Cu2CaSiSe3Te [Ama2, orthorhombic] by r2SCAN (remark: doubtful: it includes the strain energy of another functional's geometry) → formation energy -0.7 eV/atom
Zn3Cd3S4Se2 [C2/m, monoclinic] by PBEsol → formation energy -0.5 eV/atom
Cd2Be6S5Te3 [P3m1] by r2SCAN → formation energy -0.7 eV/atom
CdTa4C2As [P-6m2, hexagonal] by r2SCAN+rVV10 (remark: doubtful: it includes the strain energy of another functional's geometry) → formation energy -0.5 eV/atom